a C dangling bond (backed by three Si) near the interface of SiO2 on the polar faces of 4H-SiC, 0.8 Å into the 4H-SiC from interface 2, the C face, (000-1), of 4H-SiC against SiO2, total charge 0, reaction: C• + H2O → C-OH + H / LC-ωPBE (remark: one path at one site in one model; the released atom ends up bonded, not free; an end point may not be fully relaxed; not checked against measurements) / ETS − E(DB⁰) − E(H₂O, gas): 3.24 eV / ΔEFS vs. DB⁰ + H₂O(g): 2.11 eV
Si-centred dangling bond with O₂Si back-bonds near the interface of SiO₂ grown on Si(110), 1.4 Å into the amorphous SiO2 from interface 1, total charge 0, reaction: Si• + H2O → Si-OH + H / RPBE (remark: one path at one site in one model; the released atom ends up bonded, not free; an end point may not be fully relaxed; more than one step, with one saddle converged; not checked against measurements) / ETS − E(DB⁰) − E(H₂O, gas): 0.85 eV
Si dangling bond with two N and one O back bonds near the Si(001)/Si₄O₅N₂ interface, 1.9 Å into the amorphous Si4O5N2 from interface 1, total charge 0, reaction: Si• + H2O → Si-OH + H / HSE06 hybrid DFT (remark: one path at one site in one model; an end point may not be fully relaxed; more than one step, with one saddle converged; not checked against measurements) / ETS − E(DB⁰) − E(H₂O, gas): 0.44 eV
Ga dangling bond back-bonded to three N atoms near the interface of Si₃N₄ on the polar faces of Al₀.₂₅Ga₀.₇₅N, 0.6 Å into the Al0.25Ga0.75N from interface 1, the metal face, (0001), of Al0.25Ga0.75N against Si3N4, total charge 0, reaction: Ga• + H2O → Ga-OH + H / RPBE (remark: one path at one site in one model; the bonds that change differ from those named; a higher saddle may be missing; not checked against measurements) / ETS − E(DB⁰) − E(H₂O, gas): 1.56 eV
(001) silicon with a Si₂N₂O overlayer, Si dangling bond (backed by three Si, a centre of the Pb family) near the interface, 0.8 Å into the Si from interface 1, total charge 0, reaction: Si• + H2O → Si-OH + H / r²SCAN+rVV10 (remark: one path at one site in one model; the bonds that change differ from those named; the released atom ends up bonded, not free; not checked against measurements) / ETS − E(DB⁰) − E(H₂O, gas): 0.71 eV
an In dangling bond (backed by two P and one O) near the interface of Al2O3 on In-terminated InP(001), 0.4 Å into the InP from interface 2, the lower cation-terminated (001) face of InP against Al2O3, total charge 0, reaction: In• + H2O → In-OH + H / r2SCAN meta-GGA (remark: one path at one site in one model; the released atom ends up bonded, not free; not checked against measurements) / ETS − E(DB⁰) − E(H₂O, gas): 0.73 eV
SiO₂/Si₀.₇₅Ge₀.₂₅(110) strained to Si, Si dangling bond (backed by three Si, a centre of the Pb family) near the interface, 0.9 Å into the Si0.75Ge0.25 from interface 1, total charge 0, reaction: Si• + H2O → Si-OH + H / r2SCAN meta-GGA (remark: one path at one site in one model; the bonds that change differ from those named; the released atom ends up bonded, not free; not checked against measurements) / ETS − E(DB⁰) − E(H₂O, gas): 0.63 eV / ΔEFS vs. DB⁰ + H₂O(g): -0.13 eV
Si dangling bond back-bonded to three Si atoms near the Al₂O₃/Si(001) interface, 0.9 Å into the Si from interface 1, the upper (001) face of Si against Al2O3, total charge 0, reaction: Si• + H2O → Si-OH + H / RPBE (remark: one path at one site in one model; the bonds that change differ from those named; the released atom ends up bonded, not free; not checked against measurements) / ETS − E(DB⁰) − E(H₂O, gas): 0.91 eV / ΔEFS vs. DB⁰ + H₂O(g): -0.68 eV
Si dangling bond back-bonded to three Si atoms near the HfSiO₄/Si(001) interface, 0.6 Å into the Si from interface 1, the upper (001) face of Si against HfSiO4, total charge 0, reaction: Si• + H2O → Si-OH + H / HISS (remark: one path at one site in one model; the released atom ends up bonded, not free; an end point may not be fully relaxed; more than one step, with one saddle converged; not checked against measurements) / ETS − E(DB⁰) − E(H₂O, gas): 0.91 eV
Ge dangling bond with two Ge and one O back bonds near the Ge(001)/GeO₂ interface, 0.9 Å into the Ge from interface 1, total charge 0, reaction: Ge• + H2O → Ge-OH + H / r2SCAN meta-GGA (remark: one path at one site in one model; the released atom ends up bonded, not free; an end point may not be fully relaxed; more than one step, with one saddle converged; not checked against measurements) / ETS − E(DB⁰) − E(H₂O, gas): 1.59 eV
a Ga dangling bond (backed by three N) near the interface of Si3N4 on the polar faces of GaN, 0.6 Å into the GaN from interface 1, the Ga face, (0001), of GaN against Si3N4, total charge 0, reaction: Ga• + H2O → Ga-OH + H / r²SCAN+rVV10 (remark: one path at one site in one model; the bonds that change differ from those named; the released atom ends up bonded, not free; not checked against measurements) / ETS − E(DB⁰) − E(H₂O, gas): 0.38 eV
unsaturated Ga bond with As_2O back-bonds near the interface of Al₂O₃ on cation-terminated In₀.₅Ga₀.₅As(001), 0.5 Å into the In0.5Ga0.5As from interface 1, the upper cation-terminated (001) face of In0.5Ga0.5As against Al2O3, total charge 0, reaction: Ga• + H2O → Ga-OH + H / HISS (remark: one path at one site in one model; the dangling bond's spin starts on another atom; the released atom ends up bonded, not free; not checked against measurements) / ETS − E(DB⁰) − E(H₂O, gas): 0.68 eV
Ga dangling bond with two As and one O back-bond near the Al₂O₃/Ga-terminated GaAs(001) interface, 0.5 Å into the GaAs from interface 2, the lower cation-terminated (001) face of GaAs against Al2O3, total charge 0, reaction: Ga• + H2O → Ga-OH + H / HISS (remark: one path at one site in one model; the released atom ends up bonded, not free; not checked against measurements) / ETS − E(DB⁰) − E(H₂O, gas): 0.69 eV
Si dangling bond with two Si and one O back bonds near the Si(001)/HfO₂ interface, 0.4 Å into the Si from interface 1, the upper (001) face of Si against HfO2, total charge 0, reaction: Si• + H2O → Si-OH + H / HSE06 hybrid DFT (remark: one path at one site in one model; the released atom ends up bonded, not free; an end point may not be fully relaxed; more than one step, with one saddle converged; not checked against measurements) / ETS − E(DB⁰) − E(H₂O, gas): 0.47 eV
near-interface Si dangling bond with two Si and one Ge back-bonds in the HfO₂/SiO₂/Si-strained Si₀.₇₅Ge₀.₂₅(001) stack, 0.4 Å into the Si0.75Ge0.25 from interface 1, the upper (001) face of Si0.75Ge0.25 against SiO2, total charge 0, reaction: Si• + H2O → Si-OH + H / HSE06 hybrid DFT (remark: one path at one site in one model; the released atom ends up bonded, not free; not checked against measurements) / ETS − E(DB⁰) − E(H₂O, gas): 0.98 eV